Calculated properties

[DFT-PBEsol] Cd6S4SeSn2Te3 [Fmm2, #42] (remark: doubtful: the cell and its end members may not have kept one structure): mixing enthalpy with respect to Pmm2 Cd3SnS2Se2 and Pmm2 Cd3SnS2Te2 = 3.684 meV per atom